First-principles data

MgMnTe2 in P-4m2
functional: r2SCAN meta-GGA
lowest zone-centre optical mode frequency: 54 cm⁻¹

CuVF6 in P-1
functional: r2SCAN meta-GGA
E_form: -2.66 eV per atom